rhombohedral Sc₂TeS (space group No. 160) was studied in DFT-PBEsol (remark: doubtful: the k-mesh, or the interpolation on it, may be too coarse), where its D(E) averaged from about 0.2 eV below to about 0.2 eV above EF equals 0.216 states/eV per atom and its Fermi-surface average of vF equals 2.981 10⁵ m/s.
Within DFT-PBEsol, orthorhombic Ag₅Pd₃Al (space group No. 44) (biaxially strained by +2.4% in the (010) plane, cell otherwise fixed) is found to have a D(E) averaged from about 0.2 eV below to about 0.2 eV above EF of 0.313 states/eV per atom, a strain energy per atom of 16.02 meV atom⁻¹ and an average in-plane stress (σxx + σyy)/2 (tensile > 0) of 6.732 GPa.